{"formula": "TiSnSe4", "sg": "C2/m", "case": "atomically thin sheet, 2 layers", "xc": "PBE+D3(BJ)", "WF [eV]": 5.75}